Simulation summary

At the r²SCAN+rVV10 with HSE06 band edges level, Cmcm LaRh(111) on I4/mmm Ba2ZrO4(001), fit 2 (remark: this method failed a lab check: a barrier's change between two metals on one substrate) shows an electron barrier of 0.397 eV and a hole barrier of 4.21 eV. At the r²SCAN+rVV10 with HSE06 band edges level, P-6m2 TaN(10-10) on Amm2 BaTiO3(100) (remark: this method failed a lab check: a barrier's change between two metals on one substrate) shows an electron barrier of 0.743 eV and a hole barrier of 2.77 eV. According to r²SCAN+rVV10 with HSE06 band edges, an A15 Nb3Te(100)/chalcopyrite MgGeP2(001) stack (remark: this method failed a lab check: a barrier's change between two metals on one substrate) has an electron barrier of 0.711 eV and a hole barrier of 1.37 eV. At the r²SCAN+rVV10 with HSE06 band edges level, a hexagonal Mg(0001)/cubic Mg2Sn(111) stack (remark: this method failed a lab check: a barrier's change between two metals on one substrate) shows an electron barrier of 0.152 eV and a hole barrier of -0.111 eV.